Simulation summary

We ran DFT-r2SCAN on La2Ni4ZnP3 in P-4m2 (remark: metallic, and in good metals electrons carry most of the heat) and found that its Pugh's ratio B/G is 2.12, its longitudinal wave speed c_L is 5.54 km s⁻¹, its shear wave velocity is 2.98 km s⁻¹, its average sound speed v_avg is 3.33 km s⁻¹, its T_Debye is 397 K and its lower limit of lattice thermal conductivity is 1.0 W/(m·K). We ran r2SCAN+U+rVV10 on C12H18Co3N4O18 in P-1 and found that its density-of-states mass of conduction electrons is 8.3 m_0, its conduction-band effective DOS at room temperature is 6e+20 per cm³, its energy difference from the first conduction band to the next with the same spin is 0.08 eV, its opposite-spin CB edge relative to the overall CB minimum is 0.01 eV, its m_h is 12 m_0 and its valence-band density-of-states effective mass is 7.0 m_0. We ran DFT-r2SCAN on Mg2TaPt9 in P4/mmm and found that its shear modulus G is 99.9 GPa, its tensile modulus is 261 GPa, its Poisson's coefficient ν is 0.31, its ρ_calc is 18 g/cm³, its B is 226 GPa and its universal anisotropy index A^U is 0.28. When ilmenite-type zinc metatitanate is calculated with DFT-r2SCAN, the bulk modulus B is 194 GPa.